DFT results

When Bi on Ga's site in beta-Ga2O3 (space group C2/m) (on the Ga site with 6 O neighbours at a mean 2.00 Å, net spin 1 μB at charge +1 and 0 μB at charge 0) is calculated with HSE (remark: the host also self-traps holes; such energies were too low in their lab check), the vertical emission energy if radiative (hole capture at charge 0) is 1.14 eV and the vertical photoionization energy (hole release from charge +1) is 3.10 eV.

We ran HSE on Al on Zn's site next to a vacancy of In in InGaZnO4 (space group P2/m) (with its cations ordered, on the In site with 6 O neighbours at a mean 2.19 Å, net spin 1 μB at charge -1 and 0 μB at charge -2) (remark: such energies were too low in their lab check) and found that its vertical emission energy if radiative (electron capture at charge -1) is 0.51 eV and its vertical photoionization energy (hole release from charge -1) is 2.51 eV.

We ran HSE on a lanthanum dopant on a zirconium site (La$_{Zr}$) in hafnium zirconate (HfZrO$_{4}$) (space group Pc) (net spin 3 μB at charge +2 and 2 μB at charge +1) (remark: the same atoms are lower as another defect; the spin is unsure; such energies were too low in their lab check) and found that its vertical emission energy if radiative (electron capture at charge +2) is 3.76 eV.

When an iridium dopant on a silicon site (Ir$_{Si}$) in β-carborundum (net spin 0 μB at charge +1 and 1 μB at charge 0) is calculated with DD-r2SCAN (remark: such values missed their lab check), the vertical emission energy if radiative (electron capture at charge +1) is 0.31 eV, the vertical photoionization energy (electron release from charge 0) is 0.89 eV, the vertical emission energy if radiative (hole capture at charge 0) is 1.71 eV and the vertical photoionization energy (hole release from charge +1) is 2.30 eV.

We ran r²SCAN on the complex formed by a carbon dopant on an arsenic site and an arsenic vacancy (C$_{As}$–V$_{As}$) in ZB gallium(III) arsenide (net spin 0 μB at charge +2 and 1 μB at charge +1) (remark: one charge is never the lowest (negative U); such energies were too low in their lab check) and found that its vertical emission energy if radiative (electron capture at charge +2) is 0.44 eV and its vertical photoionization energy (hole release from charge +2) is 0.52 eV.

We ran DD-r2SCAN on a carbon interstitial (C$_{i}$) in monoclinic zirconium oxide (net spin 1 μB at charge -3 and 0 μB at charge -4, in a metastable form at charge -3) (remark: one charge is never the lowest (negative U); the same atoms are lower as another defect; such values missed their lab check) and found that its vertical emission energy if radiative (electron capture at charge -3) is 0.74 eV and its vertical photoionization energy (electron release from charge -4) is 3.41 eV.

When a gold dopant on a silicon site (Au$_{Si}$) in zinc-blende GeSi (an ordered alloy, net spin 2 μB at charge +1 and 1 μB at charge 0) is calculated with HSE (remark: the spin is unsure; a lower electronic state was found; such energies were too low in their lab check), the vertical emission energy if radiative (electron capture at charge +1) is 0.80 eV, the vertical photoionization energy (electron release from charge 0) is 1.03 eV, the vertical emission energy if radiative (hole capture at charge 0) is 0.06 eV and the vertical photoionization energy (hole release from charge +1) is 0.29 eV.

We ran DD-r2SCAN on an oxygen vacancy (V$_{O}$) in theta-aluminium oxide (space group C2/m) (on the O site with 3 Al neighbours at a mean 1.79 Å, net spin 1 μB at charge +1 and 0 μB at charge 0, in a metastable form at charge +1) (remark: one charge is never the lowest (negative U); such values missed their lab check) and found that its vertical emission energy if radiative (electron capture at charge +1) is 2.99 eV, its vertical photoionization energy (electron release from charge 0) is 6.23 eV, its vertical emission energy if radiative (hole capture at charge 0) is 2.42 eV and its vertical photoionization energy (hole release from charge +1) is 5.66 eV.

We ran r²SCAN on S on C's site next to interstitial H in C (space group Fd-3m) (net spin 0 μB at charge +1 and 1 μB at charge 0) (remark: such energies were too low in their lab check) and found that its vertical emission energy if radiative (electron capture at charge +1) is 0.64 eV, its vertical photoionization energy (electron release from charge 0) is 1.44 eV, its vertical emission energy if radiative (hole capture at charge 0) is 2.92 eV and its vertical photoionization energy (hole release from charge +1) is 3.72 eV.

When an osmium dopant on a titanium site (Os$_{Ti}$) in rutile titania (space group P4$_{2}$/mnm) (net spin 2 μB at charge +2 and 3 μB at charge +1) is calculated with r²SCAN (remark: depends on the cell's size; the host also self-traps holes; such energies were too low in their lab check), the vertical emission energy if radiative (hole capture at charge +1) is 0.20 eV and the vertical photoionization energy (hole release from charge +2) is 1.53 eV.

We ran HSE on an osmium dopant on a magnesium site (Os$_{Mg}$) in periclase (magnesia) (net spin 2 μB at charge +2 and 1 μB at charge +1) (remark: such energies were too low in their lab check) and found that its vertical emission energy if radiative (electron capture at charge +2) is 2.86 eV, its vertical photoionization energy (electron release from charge +1) is 5.19 eV, its vertical emission energy if radiative (hole capture at charge +1) is 1.35 eV and its vertical photoionization energy (hole release from charge +2) is 3.68 eV.

When Zn at the B position in boron nitride (space group F-43m) (total magnetic moment 2 μB for q = +1 and 1 μB for q = 0) is calculated with HISS (remark: such values missed their lab check), the vertical emission energy if radiative (electron capture at charge +1) is 5.93 eV and the vertical photoionization energy (hole release from charge +1) is 0.72 eV.

When Al on As's site in zinc-blende AlAs (space group F-43m) (net spin 0 μB at charge +4 and 1 μB at charge +3) is calculated with DD-r2SCAN (remark: one charge is never the lowest (negative U); such values missed their lab check), the vertical emission energy if radiative (electron capture at charge +4) is 1.63 eV and the vertical photoionization energy (hole release from charge +4) is 0.71 eV.

We ran HSE on the complex formed by a hafnium dopant on a silicon site and a nitrogen vacancy (Hf$_{Si}$–V$_{N}$) in β-trisilicon tetranitride (on the N site with 3 Si neighbours at a mean 1.73 Å, net spin 1 μB at charge 0 and 0 μB at charge -1) (remark: such energies were too low in their lab check) and found that its vertical emission energy if radiative (electron capture at charge 0) is 2.08 eV, its vertical photoionization energy (electron release from charge -1) is 3.59 eV, its vertical emission energy if radiative (hole capture at charge -1) is 2.17 eV and its vertical photoionization energy (hole release from charge 0) is 3.68 eV.

We ran HISS on a lead dopant on a zinc site (Pb$_{Zn}$) in zinc-blende ZnSe (net spin 1 μB at charge +1 and 0 μB at charge 0) (remark: such values missed their lab check) and found that its vertical emission energy if radiative (electron capture at charge +1) is 1.37 eV, its vertical photoionization energy (electron release from charge 0) is 2.08 eV, its vertical emission energy if radiative (hole capture at charge 0) is 0.78 eV and its vertical photoionization energy (hole release from charge +1) is 1.49 eV.

When the complex formed by a boron dopant on an aluminum site and a nitrogen vacancy (B$_{Al}$–V$_{N}$) in 2H-aluminium nitride (net spin 0 μB at charge +1 and 1 μB at charge 0) is calculated with DD-r2SCAN (remark: such values missed their lab check), the vertical emission energy if radiative (electron capture at charge +1) is 0.66 eV, the vertical photoionization energy (electron release from charge 0) is 2.61 eV, the vertical emission energy if radiative (hole capture at charge 0) is 4.03 eV and the vertical photoionization energy (hole release from charge +1) is 5.99 eV.

We ran r²SCAN on an antimony dopant on an yttrium site (Sb$_{Y}$) in C-type yttrium(III) oxide (on the Y site with 6 O neighbours at a mean 2.28 Å, net spin 0 μB at charge +2 and 1 μB at charge +1) (remark: one charge is never the lowest (negative U); the host also self-traps holes; such energies were too low in their lab check) and found that its vertical emission energy if radiative (hole capture at charge +1) is 1.29 eV and its vertical photoionization energy (hole release from charge +2) is 4.00 eV.

We ran DD-r2SCAN on a fluorine interstitial (F$_{i}$) in bixbyite indium sesquioxide (net spin 2 μB at charge +1 and 1 μB at charge 0) (remark: the same atoms are lower as another defect; such values missed their lab check) and found that its vertical emission energy if radiative (electron capture at charge +1) is 1.64 eV.

We ran r²SCAN on Pb on Zn's site in wurtzite ZnO (space group P63mc) (net spin 1 μB at charge +1 and 0 μB at charge 0) (remark: such energies were too low in their lab check) and found that its vertical emission energy if radiative (electron capture at charge +1) is 0.08 eV and its vertical photoionization energy (hole release from charge +1) is 1.18 eV.

We ran DD-r2SCAN on a copper dopant on a lanthanum site (Cu$_{La}$) in hexagonal lanthanum(III) oxide (space group P$\bar{3}$m1) (net spin 0 μB at charge 0 and 1 μB at charge -1) (remark: it has rearranged away from the named sites; the host also self-traps holes; such values missed their lab check) and found that its vertical emission energy if radiative (hole capture at charge -1) is 0.57 eV and its vertical photoionization energy (hole release from charge 0) is 3.16 eV.

We ran HSE on the complex formed by an iron dopant on a gallium site and a nitrogen vacancy (Fe$_{Ga}$–V$_{N}$) in alpha-gallium(III) nitride (net spin 5 μB at charge +1 and 4 μB at charge 0) (remark: such energies were too low in their lab check) and found that its vertical emission energy if radiative (electron capture at charge +1) is 1.16 eV, its vertical photoionization energy (electron release from charge 0) is 2.20 eV, its vertical emission energy if radiative (hole capture at charge 0) is 1.01 eV and its vertical photoionization energy (hole release from charge +1) is 2.06 eV.

When Ca on Hf's site next to interstitial F in monoclinic HfO2 (space group P21/c) (net spin 1 μB at charge -2 and 0 μB at charge -3, in a metastable form at charge -2) is calculated with DD-r2SCAN (remark: one charge is never the lowest (negative U); such values missed their lab check), the vertical emission energy if radiative (electron capture at charge -2) is 2.48 eV and the vertical photoionization energy (electron release from charge -3) is 5.79 eV.

We ran DD-r2SCAN on a vanadium dopant on a gallium site in 3C-gallium(III) phosphide (net spin 2 μB at charge 0 and 3 μB at charge -1) (remark: such values missed their lab check) and found that its vertical emission energy if radiative (electron capture at charge 0) is 0.53 eV, its vertical photoionization energy (electron release from charge -1) is 0.91 eV, its vertical emission energy if radiative (hole capture at charge -1) is 1.45 eV and its vertical photoionization energy (hole release from charge 0) is 1.83 eV.

We ran r²SCAN on Ga on Si's site next to interstitial Fe in diamond cubic Si (space group Fd-3m) (net spin 4 μB at charge +1 and 3 μB at charge 0) (remark: such energies were too low in their lab check) and found that its vertical emission energy if radiative (electron capture at charge +1) is 0.68 eV and its vertical photoionization energy (hole release from charge +1) is 0.09 eV.

We ran HSE on a zinc vacancy (V$_{Zn}$) in zinc-blende ZnS (net spin 1 μB at charge +1 and 0 μB at charge 0) (remark: such energies were too low in their lab check) and found that its vertical emission energy if radiative (electron capture at charge +1) is 2.76 eV and its vertical photoionization energy (hole release from charge +1) is 0.61 eV.

We ran r²SCAN on the complex formed by an aluminum dopant on a silicon site and a carbon dopant on a silicon site (Al$_{Si}$–C$_{Si}$) in low quartz (silicon dioxide) (net spin 1 μB at charge 0 and 0 μB at charge -1) (remark: such energies were too low in their lab check) and found that its vertical emission energy if radiative (electron capture at charge 0) is 3.00 eV and its vertical photoionization energy (hole release from charge 0) is 3.61 eV.

We ran HISS on a tellurium vacancy (V$_{Te}$) in zinc-blende ZnTe (net spin 0 μB at charge +2 and 1 μB at charge +1) (remark: one charge is never the lowest (negative U); such values missed their lab check) and found that its vertical emission energy if radiative (electron capture at charge +2) is 0.28 eV, its vertical photoionization energy (electron release from charge +1) is 1.83 eV, its vertical emission energy if radiative (hole capture at charge +1) is 0.80 eV and its vertical photoionization energy (hole release from charge +2) is 2.35 eV.

We ran r²SCAN on Os on Ti's site in tetragonal SrTiO3 (space group I4/mcm) (net spin 0 μB at charge +4 and 1 μB at charge +3) (remark: depends on the cell's size; may include a distortion of the host itself; such energies were too low in their lab check) and found that its vertical emission energy if radiative (electron capture at charge +4) is 1.21 eV and its vertical photoionization energy (hole release from charge +4) is 1.09 eV.

When a ruthenium dopant on a cadmium site (Ru$_{Cd}$) in zinc-blende cadmium(II) telluride (net spin 1 μB at charge +1 and 2 μB at charge 0, in a metastable form at charge 0) is calculated with HISS (remark: a lower electronic state was found; such values missed their lab check), the vertical emission energy if radiative (electron capture at charge +1) is 1.05 eV, the vertical photoionization energy (electron release from charge 0) is 1.73 eV, the vertical emission energy if radiative (hole capture at charge 0) is 0.12 eV and the vertical photoionization energy (hole release from charge +1) is 0.80 eV.

When Ta on Ga's site in CuAu-I ordered InGaAs2 (space group P-4m2) (net spin 0 μB at charge +2 and 1 μB at charge +1) is calculated with HSE (remark: such energies were too low in their lab check), the vertical emission energy if radiative (electron capture at charge +2) is 0.37 eV, the vertical photoionization energy (electron release from charge +1) is 0.63 eV and the vertical photoionization energy (hole release from charge +2) is 0.25 eV.